DFT results

Task: estimate the r2SCAN+rVV10 with HSE06 band edges result for a substitutional Se impurity at the Cl site (SeCl) in tetragonal bismuth oxychloride (P4/nmm, tetragonal) (in the growth that favours it most).
Answer: formation energy ΔE<sub>f</sub> with the Fermi level at the center of the bandgap 0.85 eV

Q: What does r2SCAN give for a (0001) slab of Sr<sub>2</sub>Zr<sub>7</sub>O<sub>16</sub> (R-3, rhombohedral) (terminated by 3 O, with 3 Zr beneath)?
A: The surface formation energy is 1.28 J m-2.

Task: estimate the r2SCAN result for the KNaTeO3·3H2O(11-20) surface (P31c, no. 159) (H-terminated, with O (out of O3H), H, O (out of OH) and H beneath and, on the other side, terminated by H (out of OH), with O2H (out of O3H), H and O beneath).
Answer: averaged surface energy E<sub>surf</sub> 0.42 J m-2, position of filled surface states above the valence band edge 0.55 eV, E<sub>CBM</sub> − E<sub>SS</sub> (lowest unoccupied surface state) 0.23 eV and mean tensile surface stress averaged over in-plane directions 0.0 N/m

Task: estimate the r2SCAN result for C<sub>i</sub> diffusion in wurtzite aluminum nitride (q=+2).
Answer: ΔE<sub>m</sub> for migration in the (0 0 1) plane 1.42 eV and upper-bound migration barrier for 3D percolation 2.13 eV

Task: estimate the r2SCAN+rVV10 result for a (001) slab of Ba<sub>12</sub>RhPt<sub>5</sub> (C2/m, monoclinic) (terminated by 3 Ba, with 3 Pt beneath).
Answer: E<sub>vac</sub> − E<sub>F</sub> 2.58 eV

Q: What does r2SCAN+rVV10 give for the (010) surface of AgGaTeSe (Cc) (ending in GaSe over AgTe, from the bulk band edges)?
A: The electron affinity is 4.60 eV.

Q: What does r2SCAN give for a (10-1) slab of praseodymium metaborate (PrB<sub>3</sub>O<sub>6</sub>) (C2/c, monoclinic) (terminated by 2 O, with B beneath)?
A: The surface formation energy is 0.54 J m-2.

Q: What does r2SCAN+rVV10 with HSE06 band edges give for a substitutional N impurity at the Se site (NSe) in 2H-molybdenum diselenide (P6<sub>3</sub>/mmc, hexagonal) (in the growth that favours it most)?
A: The defect formation energy ΔH<sub>D</sub>,q (q = 0, E<sub>F</sub> = E<sub>V</sub>) is 1.59 eV and the defect formation energy ΔH<sub>D</sub>,q (q = -1, E<sub>F</sub> = E<sub>V</sub>) is 1.86 eV.

Task: estimate the r2SCAN with HSE06 band edges result for a vacant O site (Va<sub>O</sub>) in β-zinc pyrovanadate (site 2c at 0 0 0.5) (remark: further charges may be stable; The perfect crystal gains by a distortion that a defect or a carrier set off in another calculation, so it is probably unstable at 0 K, and these numbers are for the undistorted form).
Answer: (2+/1+) double donor level above the valence band 3.36 eV and (2+/1+) double donor level below the conduction band 0.22 eV

Task: estimate the r2SCAN result for a (001) slab of Zr<sub>3</sub>Cu (P4/mmm, tetragonal) (Zr-terminated, with Zr and Cu beneath).
Answer: E<sub>vac</sub> − E<sub>F</sub> 3.73 eV

Task: estimate the r2SCAN result for the (10-10) surface of Mg3Ta6O11 (P-3m1) (ending in half a plane of O over MgO).
Answer: outward displacement of the outermost O atoms relative to the slab centre -0.10 Å

Q: What does PBE0 give for Hf on Zr's site next to a vacancy of O in monoclinic ZrO2 (P21/c)?
A: The pairing energy (Hf<sub>Zr</sub>[0] + Va<sub>O</sub>[2+] -> (Hf<sub>Zr</sub>-Va<sub>O</sub>)[2+], energy released on pairing) is 0.01 eV, the pairing energy (Hf<sub>Zr</sub>[0] + Va<sub>O</sub>[1+] -> (Hf<sub>Zr</sub>-Va<sub>O</sub>)[1+], energy released on pairing) is -0.04 eV, the pairing energy (Hf<sub>Zr</sub>[0] + Va<sub>O</sub>[0] -> (Hf<sub>Zr</sub>-Va<sub>O</sub>)[0], energy released on pairing) is -0.03 eV and the pairing energy (Hf<sub>Zr</sub>[0] + Va<sub>O</sub>[1-] -> (Hf<sub>Zr</sub>-Va<sub>O</sub>)[1-], energy released on pairing) is -0.04 eV.